Simulation summary

| formula | symmetry | theory | result |
|---|---|---|---|
| CaCu<sub>3</sub>Pt<sub>4</sub>O<sub>12</sub> | Im-3, cubic | r2SCAN | magnitude of the Cu quadrupole coupling constant 23.8 MHz; highest zero-field quadrupole resonance frequency of the Cu nuclei 12.3 MHz; principal EFG component V<sub>zz</sub> at the O site -15.6 ×10²¹ V/m²; O-site field-gradient asymmetry parameter 0.74; magnitude of the O quadrupole coupling constant 9.64 MHz; highest zero-field quadrupole resonance frequency of the O nuclei 2.66 MHz |
| Li<sub>4</sub>NiSi<sub>2</sub>O<sub>7</sub> | P1, triclinic | r2SCAN+U | calculated VBM–CBM gap 3.52 eV |
| CaV<sub>3</sub>O<sub>6</sub> | P4<sub>2</sub>/nmc, tetragonal | HSE06 | calculated VBM–CBM gap 0.00 eV |
| RhTc<sub>2</sub>O<sub>8</sub> | C2/m, monoclinic | r2SCAN+rVV10 | formation energy from the elements -1.30 eV/atom |
| SrPtCuSb<sub>2</sub> | P4/nmm, tetragonal | r2SCAN | Re ε<sub>r</sub> at 633 nm wavelength 0.07; imaginary part of the relative permittivity at 633 nm 7.6 |
| Mg<sub>2</sub>Rh<sub>4</sub>Ga<sub>3</sub> | C2/m, monoclinic | r2SCAN | V/N 14.7 Å³/atom |
| La<sub>2</sub>Ni<sub>4</sub>GaSi | P-3m1, trigonal | r2SCAN | principal EFG component V<sub>zz</sub> at the La site -14.4 ×10²¹ V/m²; La-site field-gradient asymmetry parameter 0.00; magnitude of the La quadrupole coupling constant 71.7 MHz; highest zero-field quadrupole resonance frequency of the La nuclei 15.4 MHz; principal EFG component V<sub>zz</sub> at the Ga site 9.73 ×10²¹ V/m²; Ga-site field-gradient asymmetry parameter 0.00 |
| Co<sub>3</sub>Se<sub>4</sub>O<sub>10</sub>Cl<sub>2</sub> | C2/m, monoclinic | HSE06 | calculated VBM–CBM gap 4.24 eV |
| C<sub>26</sub>H<sub>24</sub>N<sub>2</sub>O<sub>6</sub> | P-1, triclinic | r2SCAN+rVV10 | number of 2p electrons per carbon atom in filled states 2.7; carbon 2p band centre (filled states only, valence band top at zero) -5.59 eV; number of 1s electrons per hydrogen atom in filled states 0.6; hydrogen 1s band centre (filled states only, valence band top at zero) -6.52 eV; number of 2p electrons per oxygen atom in filled states 4.5; oxygen 2p band centre (filled states only, valence band top at zero) -4.53 eV |
| NiCu | Pnma | r2SCAN | nickel 3d density of states at the Fermi energy per eV per nickel atom 1.94; copper 3d density of states at the Fermi energy per eV per copper atom 0.24 |
| Zr<sub>5</sub>Zn<sub>4</sub>Ga | P4/mmm, tetragonal | r2SCAN | number of 4p electrons per gallium atom in filled states 2.3; E<sub>F</sub>-referenced center of mass of the occupied Ga 4p partial DOS -2.86 eV |
| diiron silicide | Cmcm, orthorhombic | r2SCAN | Fe–Si nearest-neighbor distance 2.44 Å |